{"compound": "the aqueous cleavage of the Si-O bond of SiF3-OSi(OH)3 (a cluster model of SiO2) by F⁻", "system": "3 further explicit waters, etchant at 1 mol/L, associative path", "method": "r2SCAN-D4/SMD//B3LYP-D4", "remark": "this method missed its lab check; no saddle was found, so a constrained structure stands in for it; in ωB97M-V/SMD it lies below a neighboring minimum, so is no barrier from that side", "ΔG_TS1 relative to the sum of the isolated reactants (Si–F bond making, T = 25 °C) [kJ mol⁻¹]": -1.7}
{"compound": "rearranged form of α-cristobalite SiO2(101) with NH2", "system": "recoil ejection of H from the surface, kick along the outward normal to the H atom, which has 1 H-N bond to the surface and is outermost, 1.63 nm² cell at 0 K, one trajectory after a recoil of 5.469 eV", "method": "r2SCAN molecular dynamics", "ΔE_pot(t = 1.81 fs) [eV]": 2.25, "ΔE_pot(t = 4.56 fs) [eV]": 4.37, "ΔE_pot(t = 10.46 fs) [eV]": 4.97, "ΔE_pot(t = 17.38 fs) [eV]": 5.08, "ΔE_pot(t = 26.19 fs) [eV]": 5.08}